First-principles data

At the r2SCAN level, interstitial diffusion of F along the (011) twin boundary of MnP-type NiSi (remark: not checked against measurements; some host atoms leave their sites in the lowest form; a path might leave an antisite behind) shows a lowest-direction migration energy relative to bulk of 0.04 eV and a migration barrier in the easiest direction minus the bulk's, plus the segregation energy of -0.54 eV.

According to HSE06, diffusion of the B interstitial or interstitialcy along the Σ9 (221)[1-10] symmetric tilt grain boundary in diamond-cubic Si (in the 0 charge state) (remark: not checked against measurements; a filled level lies in the conduction band, so the defect's own charge may not be the cell's) has a lowest-direction migration energy relative to bulk of 1.06 eV and a migration barrier in the easiest direction minus the bulk's, plus the segregation energy of -0.15 eV.